- Rh3Co7 (P3m1), -1% (0001) biaxial strain: PET-OMat-S (machine-learned potential) strain energy 3.113 meV/atom, average in-plane stress (tensile positive) -4.350 GPa